DFT results

compound  symmetry  system  functional  remark  result
ScCoAl5  P4/mmm  neutral Va_{Al} (12-fold site), 28-atom host supercell  HSE06 hybrid DFT  -  N(E) within ~0.4 eV of EF 0.293 states/eV per atom
Mg2LaSi2  P4/mmm  Zn substituting for Si, 1 in 16  DFT (PBEsol)  -  N(E) within ~0.4 eV of EF 0.349 states/eV per atom
L12 TiCo3  Pm-3m  Ge_{Co}, 1 of 24 replaced  DFT (PBEsol)  doubtful  N(E) within ~0.4 eV of EF 1.250 states/eV per atom; spin polarisation near the Fermi level -17.19 %; total spin moment ms of the cell 5.967 μB; largest local spin magnetic moment μ_spin 0.503 μB
InCr3VTe8  R3m  neutral Va_{Te} (next to 3 Cr), 26-atom host supercell  r²SCAN+rVV10  -  N(E) within ~0.4 eV of EF 0.317 states/eV per atom; spin polarisation near the Fermi level 85.82 %; total spin moment ms of the cell 21.98 μB; largest local spin magnetic moment μ_spin 3.535 μB
MoAl4  Cm  Sn substituting for Mo (10-fold site), 1 in 6  BEEF-vdW  -  N(E) within ~0.4 eV of EF 0.270 states/eV per atom
SrCa2YPd  P4/mmm  neutral Sr_{i}, 30-atom host supercell  HSE06 hybrid DFT  -  N(E) within ~0.4 eV of EF 0.824 states/eV per atom
NbPtSi  Pnma  -  DFT (PBEsol)  -  N(E) within ~0.4 eV of EF 0.578 states/eV per atom
NbMo2Se2Te4  P3m1  I_{Te} (site 3 of 4), 1 of 16 replaced  rVV10  doubtful: the cells may differ in a second way, such as a distortion that only some of them made, so their differences needn't come from the stated change  N(E) within ~0.4 eV of EF 0.467 states/eV per atom
2H-NbS2  P63/mmc  Gd substituting for Nb, 1 in 8  HSE06+D3(BJ)  -  N(E) within ~0.4 eV of EF 0.251 states/eV per atom; spin polarisation near the Fermi level 44.32 %; largest local spin magnetic moment μ_spin 7.020 μB
Mg4PdAg2  R-3m  Hg substituting for Ag, 1 in 8  AM05  -  N(E) within ~0.4 eV of EF 0.323 states/eV per atom
RuPt  R-3m  neutral Va_{Ru}, 32-atom host supercell  DFT (PBEsol)  -  N(E) within ~0.4 eV of EF 1.275 states/eV per atom
Sr3Rh2Cu  R-3c  neutral Cu_{i}, 24-atom host supercell  r2SCAN meta-GGA  -  N(E) within ~0.4 eV of EF 0.551 states/eV per atom
NbW3S7Se  Cm  neutral Va_{S} (site 6 of 7), 24-atom host supercell  r²SCAN+D3(BJ)-ATM  -  N(E) within ~0.4 eV of EF 0.163 states/eV per atom
AuGa  Pnma  Al_{Ga}, 1 of 16 replaced  r2SCAN meta-GGA  -  N(E) within ~0.4 eV of EF 0.254 states/eV per atom
Sc4PdCu2Ga  R-3m  neutral Ga-on-Sc antisite (8-fold site), 32-atom cell  HISS  -  N(E) within ~0.4 eV of EF 0.479 states/eV per atom
Pt5Sn2  P4/mmm  Pd substituting for Pt (12-fold site), 1 in 20  GAM  -  N(E) within ~0.4 eV of EF 0.289 states/eV per atom
Ta2GaC MAX phase  -  Mo_{Ta}, 1 of 16 replaced  DFT (PBEsol)  -  N(E) within ~0.4 eV of EF 0.361 states/eV per atom
SrCr2As2  I4/mmm  neutral Va_{Sr}, 25-atom host supercell  r²SCAN+rVV10  not the ground state  N(E) within ~0.4 eV of EF 0.526 states/eV per atom; spin polarisation near the Fermi level -10.70 %; total spin moment ms of the cell 29.31 μB; largest local spin magnetic moment μ_spin 2.881 μB
Hf2Nb4CN5  P3m1  neutral Va_{N} (site 4 of 5), 48-atom host supercell  HSEsol  -  N(E) within ~0.4 eV of EF 0.294 states/eV per atom
Ba2Zn4InGe3  P-4m2  neutral N_{i}, 30-atom host supercell  DFT (PBEsol)  -  N(E) within ~0.4 eV of EF 0.306 states/eV per atom
Mg9In2Sn  P4/mmm  -  PBEsol+D3(BJ)  -  N(E) within ~0.4 eV of EF 0.402 states/eV per atom
La2Au2Al  P4/mbm  neutral Au vacancy, 30-atom cell  r2SCAN meta-GGA  -  N(E) within ~0.4 eV of EF 0.717 states/eV per atom
Zr2Ti2VN5  R-3m  -  OFR2  doubtful: the cell's symmetry or starting geometry may have kept it from a lower structure  N(E) within ~0.4 eV of EF 0.501 states/eV per atom
VNi6Si  P4/mmm  Pt substituting for Ni (next to 8 Ni and 4 Si), 16.7% Pt  DFT-LDA  doubtful: the average over energy may be far from the value at the Fermi level itself, and can even change the other way  N(E) within ~0.4 eV of EF 0.850 states/eV per atom